According to AM05, CrGa in Pm-3m (+1.6% uniaxial strain along [111]) has a computed bandgap of 0.0 eV.
According to HSE06 hybrid DFT, Y4SiGeTe2 in #65 has a computed bandgap of 0.0 eV.
At the MACE-MPA-0 (machine-learned potential) level, ZrMnPd6 in #123 (remark: without LO-TO splitting) shows a highest phonon wavenumber at q = 0 (without LO–TO splitting) of 192 cm⁻¹.
According to HSE12s, Nb8Mn in I4/mmm has a computed bandgap of 0.0 eV.